compound & symmetry & case & theory & remark & result \\
\hline
alpha-SnO & P4/nmm & - & Boltzmann equation in r2SCAN+rVV10 & - & relative coherence contribution to the lattice thermal conductivity at room temperature (BTE, r2SCAN) 2.28 %; average phonon linewidth-to-frequency ratio at room temperature from the Boltzmann transport equation with r2SCAN 4.13 % \\
Na2PdP & Cmcm & wavelength: 633, thickness: 10 & PBEsol & - & yellowness (b*) -2; metric chroma (C*) 8; total solar absorptance of a smooth, flat surface 63 %; luminous transmittance in daylight (10 nm film) 54 %; spectral bandwidth of optical hyperbolicity 0.42 eV; reflectance contrast between polarisations at 633 nm 21 points \\
tetragonal O$_{3}$PbV & - & - & r2SCAN & - & total magnetic moment per atom 0.0 μB/atom \\
Co$_{7}$Mo$_{6}$ mu phase & - & - & r2SCAN & the magnetic order is undecided & max. atomic moment 1.91 μB; net magnetization 0.81 T; magnitude of the spin polarization at the Fermi level 13 %; energy of the lowest non-ferromagnetic order relative to the ferromagnetic state 3 meV per magnetic atom \\
CsHgTl & C2/m, no. 12 & - & r2SCAN & - & theoretical density 7.32 g/cm3; energy above the convex hull of competing phases 27 meV/atom; E$_{coh}$ 1.28 eV atom⁻¹; DOS at the Fermi level 0.55 per eV per atom \\
CuIn$_{5}$Te$_{8}$ & C2, no. 5 & - & r2SCAN+rVV10 & - & κ$_{ph}$,a (300 K, r2SCAN BTE) 2.76 W/(m·K); lattice contribution to the thermal conductivity along b at room temperature (Boltzmann transport, r2SCAN meta-GGA) 2.83 W/(m·K); lattice thermal conductivity along the c axis at room temperature (BTE, r2SCAN) 2.87 W/(m·K); r2SCAN BTE mean free path Λ$_{50}$ at 50% thermal conductivity accumulation at room temperature 61.8 nm; average lattice thermal conductivity κ$_{L}$ at room temperature without isotope scattering (Boltzmann transport equation, r2SCAN) 2.85 W/(m·K); four-phonon contribution to the total scattering rate of heat-carrying phonons at room temperature (BTE, r2SCAN) 12.2 % \\
AsS$_{10}$Ta$_{2}$ & P2$_{1}$2$_{1}$2, no. 18 & - & r2SCAN+D4 & - & B$_{0}$ 15 GPa \\
divanadium carbide (V$_{2}$C) & P-31m, no. 162 & - & r2SCAN & - & avg. imaginary dielectric constant from band-to-band transitions (800–2500 nm) 39.3; mean absorption cross section per unit volume of a small sphere in water at wavelengths from 700 to 1350 nm 4.1 μm² per μm³; mean absorption cross section per unit volume of a small sphere in water at wavelengths from 400 to 700 nm 11.6 μm² per μm³ \\
ErAlO3 & Pnma & - & PBEsol, with the gap widened to HSE06's & 4f levels left out & electronic part of the relative permittivity after widening the bandgap to that of HSE06 3.6; ε$_{static}$ (E$_{g}$ widened to the HSE06 value) 18.1 \\
CuPd$_{6}$Zr & P4/mmm, no. 123 & - & r2SCAN & - & volume per atom 15 Å³/atom \\
HoPrTe$_{2}$ & R3m, no. 160 & - & r2SCAN+rVV10 & - & theoretical density 7.62 g/cm3; energy above the convex hull of competing phases -15 meV/atom; DOS at the Fermi level 0.27 per eV per atom \\
NaZn2InTe4 & I-4 & (105) surface & r2SCAN & perhaps lowered by a distortion & surface energy γ 0.3 J/m² \\
CdHgSSe & I2$_{1}$2$_{1}$2$_{1}$, no. 24 & (001) facet & r2SCAN & may be polar & surface energy γ 1.0 J/m² \\
Ti5O & C2/c & (11-1) surface & r2SCAN & - & surface energy γ 2.3 J/m² \\
half-Heusler PdSbY & F-43m, no. 216 & - & r2SCAN+rVV10 & - & B$_{0}$ 99 GPa \\
Cd$_{8}$Dy$_{3}$ & R-3m, no. 166 & - & r2SCAN+rVV10 & - & ΔH$_{f}$ -0.3 eV atom⁻¹ \\